{"formula": "O₃* → O₂* + O* on Ir(111)", "xc": "optB88-vdW//rev-vdW-DF2", "remark": "not checked against measurements", "ΔrE for separately adsorbed species [eV]": -2.23}
{"formula": "reaction of H₂O with GeF₃(SiH₃) in water to give GeF₃(OH) and SiH₄", "case": "undissociated solutes at 1 mol L⁻¹ in pure water, no explicit solvent molecules", "xc": "ωB97M-V/SMD//B3LYP-D4", "remark": "checked against only a few measurements", "reaction free energy at 25 °C [kJ/mol]": 4.5, "electronic energy change of the reaction [kJ/mol]": 21.4}
{"formula": "the gas-phase dissociative ionization e⁻ + AlMe(OAc) → AlMe + OAc⁺ (rearranged) + 2 e⁻", "xc": "r²SCAN-D4//ωB97X-D3(BJ)", "remark": "not checked against measurements", "thermochemical reaction threshold ΔE(0 K) [eV]": 12.21}
{"formula": "reaction of H₂O with Ge(OH)(GeH₃)(SiH₃)₂ in water to give Ge(OH)₂(GeH₃)(SiH₃) and SiH₄", "case": "undissociated solutes at 1 mol L⁻¹ in pure water, no explicit solvent molecules", "xc": "DLPNO-CCSD(T)/CBS//B3LYP-D4 plus ωB97M-V/SMD solvation", "remark": "checked against only a few measurements", "reaction free energy at 25 °C [kJ/mol]": -21.1}
{"formula": "otherwise bare Si₀.₅Ge₀.₅(001)-2×1 surface, biaxially strained by −2.0% to match the in-plane lattice of Si", "case": "reaction CH2* → CH* + H* (decomposition of an adsorbed fragment; the group's H moves to a surface Si atom that is two bonds from its site) bridging the two atoms of one dimer (Si and Si), surface cell area 2.36 nm²", "xc": "r²SCAN+rVV10", "remark": "one random arrangement of the alloy", "zero-point correction to the activation barrier [eV]": -0.18, "difference in zero-point energy between products and reactants (products minus reactants) [eV]": -0.08}
{"formula": "the gas-phase dissociation InMe2(SiCl3) → InMe2 + SiCl3", "xc": "ωB97M-V//ωB97X-D3(BJ)", "remark": "not checked against measurements", "bond dissociation energy D_0 [eV]": 2.87}
{"formula": "organosilicate glass (SiCOH) with one methyl group to three Si (modelled as Si30C10O55H30)", "case": "reaction Si-O + H2 → Si-H + H-O of one molecule with one Si-O bond, at one 1.6 Å bond picked as typical, with the attacked Si bonded to 4 O, and the leaving O to 2 Si at an angle of 164° to the bond, before the molecule comes", "xc": "r²SCAN+rVV10", "remark": "the glass is a bond-switching model", "atoms-in-molecules (AIM) charge on the Si undergoing attack [e]": 3.28, "atoms-in-molecules (AIM) net charge of the leaving oxygen [e]": -1.64}
{"formula": "P42/nmc-phase HfO₂ with 6.25% Gd and 3.12% Si cation substitution, compensated by vacancies on 1.56% of the O sites", "case": "zero external stress, random alloy modelled by one Hf₂₉Gd₂SiO₆₃ SQS", "xc": "r²SCAN+rVV10", "remark": "the tetragonal cell is distorted, and is tetragonal only on average; the cell is held, and may deform if free; the atoms moved further after the cell was relaxed, which leaves some stress", "Z*(Gd), mean [e]": 4.04, "Z*(Hf), mean [e]": 5.21, "Z*(Si), mean [e]": 3.74, "Z*(O), mean [e]": -2.59}
{"formula": "ScIrGe", "sg": "Pnma", "case": "r2SCAN structure, axes b < a < c", "xc": "HSE06 + Boltzmann transport with a constant relaxation time", "remark": "the same calculation in r2SCAN missed its lab check on Hall coefficients for a constant mean free path; its Fermi surface is small, so slight doping could change this greatly; the mean Hall coefficient's sign depends on the scattering that is assumed", "weak-field ordinary Hall coefficient at 295 K with the magnetic field along the a axis [×10⁻¹⁰ m³/C]": 111, "ordinary RH (B ∥ b, B → 0, 295 K) [×10⁻¹⁰ m³/C]": 75.7, "ordinary Hall resistivity per unit field ρH/B at 295 K for weak B along c (negative for electron-like conduction) [×10⁻¹⁰ m³/C]": 4.95, "directional mean of the ordinary Hall coefficient for ωcτ ≪ 1 at 295 K (RH < 0 for electrons) [×10⁻¹⁰ m³/C]": 63.9}
{"formula": "the reaction cyclo[CH2CH2CH2CH2CHCH]* → cyclo[CH2CH2CH2CHCHCH]* + H* on Si-terminated tetragonal MoSi2(112)", "xc": "rev-vdW-DF2", "remark": "this method missed its lab check", "activation barrier relative to the adsorbed reactant [eV]": 0.79, "Ea,app (from the gas-phase reactant) [eV]": -0.49}
{"formula": "oxygen vacancy near the a-Al₂O₃/a-InGa₃Zn₂O₈ interface", "case": "with the Fermi level at the a-InGa₃Zn₂O₈ VBM and O₂ molecules as reference state, 1.2 Å into a-Al₂O₃ from interface 1, bonds to 2 aluminum and 1 gallium", "xc": "r2SCAN meta-GGA", "remark": "one site in one model; a nearby site is lower; a lower state of another sort isn't counted; includes a wider rearrangement of the stack; not converged with the cell's size; a lower structure may be missing; not checked against measurements", "formation energy, charge state +2 [eV]": 1.06}
{"formula": "a-Si₃N₄ surface bearing 4.3 NH₂ groups and 4.3 NH groups per nm²", "case": "reaction [C2H3O2]* + HfCp2Cl2 → Cl* + [C2H3O2]Hf(C5H5)2Cl (HfCp2Cl2 = dichlorobis(cyclopentadienyl)hafnium) at a full inhibitor layer of acetic acid (bound by AcOH + NH2* → C2H3O2* + NH3; 4.3 per nm²), 1.16 nm² surface unit cell", "xc": "rev-vdW-DF2//r²SCAN+rVV10", "remark": "not checked against measurements; from a constrained structure, not a true saddle; its edge-sharing tetrahedra may be unusually reactive; one patch of a glass that a learned potential made; the slab has a lower form", "transition-state level, with the zero of energy at the separated reactants [eV]": 1.65, "ΔE‡ (from the adsorbed state) [eV]": 2.43}